{"formula": "amorphous InGaZnO4 (cooled at 3 K/ps)", "case": "In atom (bonded to 6 O at 2.08 to 2.34 Å), defect-free, quenched sample 7", "xc": "r²SCAN", "remark": "such values missed their lab check, which had only other elements; a learned potential made the glass", "quadrupole coupling C_Q of ¹¹⁵In [MHz]": -225, "field-gradient asymmetry η": 0.34}
{"formula": "aqueous cleavage of the Si-O bond of Si(OH)F2-OSiH3 (a cluster model of SiO2) by water (helped by NH4⁺)", "case": "3 additional explicit H₂O, etchant at 1 mol L⁻¹, associative reaction path", "xc": "ωB97M-V/C-PCM//B3LYP-D4", "remark": "this method missed its lab check", "Gibbs energy barrier at 25 °C (largest rise from the reactants or any minimum reached first) [kJ/mol]": 57.8, "log10 of the Eyring rate per bond in s⁻¹ (25 °C, 1 mol/L of etchant)": 2.7}
{"formula": "reaction of Cu(acac)2* with O* to form Cu(CH3C(O)CHC(CH2)O)(acac)* and OH* on the Cu(111) surface", "case": "acac: acetylacetonate", "xc": "RPBE//rev-vdW-DF2", "remark": "the barrier may be too low, as DFT didn't follow the whole path; a lower minimum lies just before the saddle", "activation barrier from the separately adsorbed reactants [eV]": 0.58}
{"formula": "isolated neutral O–Co diatomic system", "case": "lowest-lying state found, measured from the free-atom dissociation limit", "xc": "scalar-relativistic CCSD(T)", "remark": "not checked against measurements", "interaction energy (0.9 Å apart) [eV]": 37.21, "interaction energy (1 Å apart) [eV]": 20.21, "interaction energy (1.1 Å apart) [eV]": 9.631, "interaction energy (1.2 Å apart) [eV]": 3.219, "interaction energy (1.3 Å apart) [eV]": -0.375, "interaction energy (1.4 Å apart) [eV]": -2.416}
{"formula": "amorphous Al2O3 with 7.2 OH per nm²", "case": "reaction O-H* + MoCl5 → O-MoCl4* + HCl at a full inhibitor layer of CF3C2H4SH (bound by CF3C2H4SH + OH* → C3H4SF3* + H2O; 2.7 per nm²), 1.11 nm² cell, gas at 10 Pa", "xc": "transition-state theory on optB88-vdW//r2SCAN+rVV10", "remark": "not checked against measurements; an unconfirmed saddle; one patch of a glass that a learned potential made; other bonds change too; the slab has a lower form; with estimated vibrations", "log10 of the net rate per site in s⁻¹, ignoring competing reactions (250 °C)": -5.4, "log10 of the net rate per site in s⁻¹, ignoring competing reactions (400 °C)": -2.4, "log10 of the net rate per site in s⁻¹, ignoring competing reactions (550 °C)": -2.4}
{"formula": "reaction MoCp(CO)(NO)* → Mo(CO)(NO)* + (Cp)* on Mo(110)", "xc": "optB88-vdW//rev-vdW-DF2", "remark": "the same calculation in rev-vdW-DF2 missed its lab check; a much lower path may exist; an earlier saddle may be higher; no saddle, and the path may rise further", "energy of the proposed path's top above the adsorbed reactant [eV]": 2.01}
{"formula": "hydroxylated HfO2 (monoclinic) (-111), 2.3 terminal + 2.3 bridging OH/nm^2", "case": "reaction O-H* + O-Hf(OMe)3* → (O)2Hf(OMe)2* + MeOH (later ligand exchange; following O-H* + Hf(OMe)4 → O-Hf(OMe)3* + MeOH; the grafted Hf is bonded to two O of the surface), surface supercell of 1.31 nm²", "xc": "ωB97M-V//r2SCAN+rVV10", "remark": "r2SCAN+rVV10 missed its lab check on barriers", "activation barrier [eV]": 2.03, "reverse barrier (from the adsorbed products) [eV]": 0.03, "overall barrier (largest rise from any state to a later one, desorption included) [eV]": 3.71}
{"formula": "Al(111) slab, initially bare, with Cl surface coverage of 10.9 atoms per square nanometre", "case": "removal of one surface atom as AlCl2(g), cell area 0.83 nm²", "xc": "r2SCAN+rVV10", "remark": "not checked against measurements; a rebuilt layer, which a real surface needn't reach; an upper bound", "removal energy (at the easiest site found, with any ligands taken from the surface) [eV]": 2.49}
{"formula": "Co(CH3C(O)CHC(CH2)O)(acac)2 adsorbed on Co/Si-terminated CoSi(100)", "case": "acac: acetylacetonate", "xc": "optB88-vdW//rev-vdW-DF2", "remark": "the same calculation in rev-vdW-DF2 missed its lab check", "formation energy (against Co(s), CH4(g), H2O(g) and H2(g)) [eV]": 12.05}
{"formula": "reaction Ru(acac)2(CO)2* → Ru(acac)2(CO)* + CO* on Ru(0001)", "case": "acac: acetylacetonate", "xc": "RPBE//rev-vdW-DF2", "remark": "the reactant is unbound in this method, so this means little", "activation barrier from the adsorbed reactant [eV]": 0.04}
{"formula": "SiH2(NEt2)2 adsorbed on amorphous Si3N4 with 4.3 NH2 and 4.3 NH per nm²", "case": "molecularly adsorbed at 0.43 per nm²", "xc": "r2SCAN+rVV10", "remark": "one small patch, and a learned potential made the glass; the surface is metastable, as it has a lower form", "shortest hydrogen bond (N-H···N, from the surface's H to the acceptor) [Å]": 2.16, "largest change in Si-N bond length on adsorption [Å]": 0.018}
{"formula": "SiO2-covered Si(001)", "case": "Si atom (bonded to 3 O at 1.63 to 1.64 Å and 1 Si at 2.42 Å; 1.4 Å from the defect's centre; 3.9 Å into the amorphous SiO2 from the interface) at an O vacancy (charge 0; 3.1 Å into the amorphous SiO2 from the interface) in a stack", "xc": "PBEsol ΔSCF on HSE06 geometries", "remark": "atoms' shifts narrowly missed their lab check; one small model of the interface; the frozen core made Si's shifts 12% too large in test molecules; includes this model's interface dipole", "core-level Si 2p binding-energy shift (relative to the mean line inside the Si without the defect) [eV]": 3.15, "initial-state part of the Si 2p shift (relative to the mean line inside the Si without the defect) [eV]": 1.37, "final-state (screening) part of the Si 2p shift (relative to the mean line inside the Si without the defect) [eV]": 1.78}
{"formula": "Ir(PF3)3* dissociation into Ir(PF3)2* and PF3* on Ir(111)", "xc": "RPBE//rev-vdW-DF2", "remark": "this method puts whole depositions too far uphill", "reaction energy (each species adsorbed separately) [eV]": -0.37}
{"formula": "a Si dangling bond (backed by two C and one N) near the interface of nitrided SiO2 on 4H-SiC(11-20)", "case": "0.6 Å into the 4H-SiC from interface 1, total charge 0, reaction: Si• + H2O → Si-OH + H", "xc": "r2SCAN+rVV10", "remark": "one path at one site in one model; an end point may not be fully relaxed; not checked against measurements", "energy of the initial state relative to the neutral dangling bond alone and H2O in the gas [eV]": -0.20}
{"formula": "tetragonal (P42/nmc) ZrO2 with Ga on 12.5% of the cation sites and F on 6.25% of the anion sites", "case": "stress-free, one quasi-random Zr28Ga4O60F4 cell", "xc": "GGA-PBEsol", "remark": "the same calculation in r2SCAN+rVV10 missed its lab check", "energy relative to the polar Pca21 phase [meV per formula unit]": -9.6}
{"formula": "Pd/Si-terminated Fe2P-type Pd2Si(10-10) with a flat, clean surface", "case": "(1×1) surface cell", "xc": "PBEsol + Boltzmann transport", "remark": "the same calculation in r2SCAN missed its lab check on pure metals", "diffuseness 1 - p of electron scattering (share of drift momentum lost, 0 if specular)": 0.378, "added resistivity times thickness per surface of a thick film (averaged over current directions) [μΩ cm nm]": 11.75, "added resistivity times thickness per surface of a thick film (current along [0001]) [μΩ cm nm]": 5.34, "added resistivity times thickness per surface of a thick film (current along [1-210]) [μΩ cm nm]": 18.09, "diffuseness 1 - p of electron scattering (share of drift momentum lost, 0 if specular) (before relaxation)": 0.377, "added resistivity times thickness per surface of a thick film (if it were fully diffuse) [μΩ cm nm]": 31.06}
{"formula": "amorphous phase of MgSiO3", "case": "reaction Si-O + H2O → Si-OH + H-O of one molecule with one Si-O bond, site selected as typical, Si–O distance 1.62 Å, first shell of 4 O for the attacked Si and 2 Si for the leaving O, Si–O–Si = 122°", "xc": "rev-vdW-DF2 on r2SCAN+rVV10 geometries", "remark": "the same calculation in r2SCAN+rVV10 missed its lab check on reaction energies; a learned potential made the glass; other bonds change too; the search is unsure in glasses with a metal; the attacked bond doesn't fully break", "reaction energy (from the free gas and the empty glass, negative if favourable) [eV]": 0.71}
{"formula": "beta-gallium oxide", "case": "point defect C_O, 3-fold Ga-coordinated O site, mean distance 1.87 Å, total magnetic moment 0 μB for q = 0 and 1 μB for q = -1", "xc": "HISS", "remark": "the host also self-traps holes; such values missed their lab check", "vertical emission energy if radiative (hole capture at charge -1) [eV]": 2.53}
{"formula": "amorphous 2:1:1 indium-gallium-zinc oxide", "case": "O atom (bonded to 1 In, 1 Ga and 2 Zn; 3.61 Å from the defect) at interstitial H (charge +1; as a hydroxyl; nearest metals Zn at 2.3 Å, Zn at 2.3 Å, In at 2.6 Å, Ga at 2.8 Å and In at 3.0 Å)", "xc": "r²SCAN", "remark": "such values missed their lab check; a learned potential made the glass", "quadrupole coupling C_Q of ¹⁷O [MHz]": -1.48, "field-gradient asymmetry η": 0.69}
{"formula": "an isolated pair of neutral Ru and I atoms", "case": "lowest electronic state found, classical scattering by the repulsive part of the potential, by centre-of-mass energy", "xc": "scalar-relativistic ωB97M-V", "remark": "not checked against measurements", "momentum-transfer cross section (at 100 eV) [Å²]": 5.45, "momentum-transfer cross section (at 300 eV) [Å²]": 3.53, "momentum-transfer cross section (at 1000 eV) [Å²]": 1.96, "momentum-transfer cross section (at 3000 eV) [Å²]": 1.07}
{"formula": "orthorhombic NiSi (nickel monosilicide)", "sg": "Pnma", "case": "random distribution of Si on the Ni sublattice, 12.0 defects per 100 lattice sites, i.e. 24% of the Ni sublattice, static lattice, directionally averaged", "xc": "PBEsol + Kubo-Greenwood", "remark": "not checked against measurements; many defects may have changed form on relaxing; a cell changed shape, which a film might not allow", "residual resistivity [μΩ cm]": 82.3, "residual resistivity per defect concentration [μΩ cm per % of sites]": 6.9}
{"formula": "methylated silica glass (SiCOH) with three Si atoms for every two methyl groups (simulation cell Si27C18O45H54)", "case": "reaction Si-O + H2S → Si-SH + H-O of one molecule with one Si-O bond, one 1.62 Å bond taken as typical, in a 139° Si–O–Si linkage with 4 O on the attacked Si and 2 Si on the leaving-group O, reactant state with the molecule nearby", "xc": "r2SCAN+rVV10", "remark": "the glass is a bond-switching model", "Bader charge of the attacked Si [e]": 3.26, "Bader charge of the leaving O [e]": -1.65, "Bader charge of the molecule's S [e]": 0.00, "Bader charge of the transferred H [e]": 0.01}
{"formula": "reaction AlH(CH3)2* → AlH(CH3)* + CH3* on Al/Ni-terminated NiAl(110) precovered with 8.5 CO per nm²", "case": "A = 0.94 nm²", "xc": "harmonic transition-state theory on RPBE//rev-vdW-DF2", "remark": "the reactant is unbound in this method, so this means little", "log10 of the forward rate constant in s⁻¹ (200 °C)": 3.2, "log10 of the forward rate constant in s⁻¹ (300 °C)": 4.8, "log10 of the forward rate constant in s⁻¹ (400 °C)": 5.9}
{"formula": "Ni single atom on divacancy-defective freestanding h-BN monolayer", "case": "at its final position after adsorption", "xc": "r2SCAN+rVV10", "remark": "this method missed its lab check", "distance from the sheet's mid-plane [Å]": 0.51}
{"formula": "a-HfO2 on a-In2O3", "case": "O atom (bonded to 3 In at 2.06 to 2.13 Å; 3.1 Å from the defect's centre; 2.8 Å into the amorphous In2O3 from the interface) at an O vacancy with added NH (charge 0; 1.0 Å into the amorphous In2O3 from the interface) in a stack", "xc": "PBEsol ΔSCF on HSE06 geometries", "remark": "atoms' shifts narrowly missed their lab check; one small model of the interface", "core-level O 1s binding-energy shift (relative to the mean line inside the amorphous In2O3 without the defect) [eV]": 0.06, "initial-state part of the O 1s shift (relative to the mean line inside the amorphous In2O3 without the defect) [eV]": 0.00, "final-state (screening) part of the O 1s shift (relative to the mean line inside the amorphous In2O3 without the defect) [eV]": 0.06}
{"formula": "bare C54-TiSi2(001) slab", "case": "reaction HfI4 → HfI3* + I*, supercell area of 1.57 nm²", "xc": "r2SCAN+rVV10", "remark": "not checked against measurements; other bonds change too; the slab has a lower form", "reaction energy (from the separated reactants to the adsorbed products) [eV]": -4.55}
{"formula": "gaseous Nb(NtBu)F3", "xc": "PBE0-D3(BJ)", "dipole moment [D]": 2.22, "HOMO energy [eV]": -8.04, "calculated HOMO-LUMO gap [eV]": 6.70, "zero-point energy [kJ/mol]": 349.4, "standard entropy at 298 K [J/(mol K)]": 451, "harmonic wavenumber of the strongest infrared band [cm-1]": 687}
{"formula": "aqueous oxidation of the Si-H bond of Si(OSiH3)3-H (a cluster model of silicon's native oxide) by H2O2", "case": "stepwise oxidation mechanism, 3 additional explicit waters, etchant concentration 1 mol/L", "xc": "r2SCAN-D4/SMD//B3LYP-D4", "remark": "this method missed its lab check; in ωB97M-V/SMD it lies below a neighboring minimum, so is no barrier from that side", "Gibbs energy of the first transition state relative to the separated reactants (Si-O forms and 2 H transfers, 25 °C) [kJ/mol]": 62.0}
{"formula": "CH3NC(CH3)NCH2 adsorbate on RuAl(100), Al-terminated", "xc": "detailed balance with unit sticking on optB88-vdW//rev-vdW-DF2", "remark": "the same calculation in rev-vdW-DF2 missed its lab check on binding energies", "log10 of the desorption rate constant in s⁻¹ (200 °C)": -17.3, "log10 of the desorption rate constant in s⁻¹ (300 °C)": -10.9, "log10 of the desorption rate constant in s⁻¹ (400 °C)": -6.4}
{"formula": "polar orthorhombic (Pca21) ZrO2 with Sc on 3.12% of the cation sites and Nb on 3.12% of the cation sites", "case": "stress-free, one quasi-random Zr30ScNbO64 cell, uniform polarization reversal with oxygen crossing the cation planes, through Pbcm", "xc": "LDA", "remark": "the same calculation in r2SCAN+rVV10 missed its lab check; real films switch at far lower fields", "intrinsic coercive field from the path's steepest slope (forward) [MV/cm]": 14.3, "intrinsic coercive field from the path's steepest slope (backward) [MV/cm]": 14.3}
{"formula": "Ge(100)-(2×1), with one H on each dimer atom", "case": "reaction Ge-H* + SiH3Me → Ge-SiH2Me* + H2 (SiH3Me = methylsilane), 1.28 nm² cell", "xc": "rev-vdW-DF2//r2SCAN+rVV10", "remark": "r2SCAN+rVV10 missed its lab check on barriers; other bonds change too", "activation barrier (from the adsorbed state) [eV]": 1.48, "transition-state energy (relative to the separated reactants) [eV]": 1.24}
{"formula": "CH2CC adsorbed on Al/Sc-terminated Al3Sc(111)", "xc": "rev-vdW-DF2", "remark": "this method missed its lab check", "formation energy (against CH4(g) and H2(g)) [eV]": 4.12}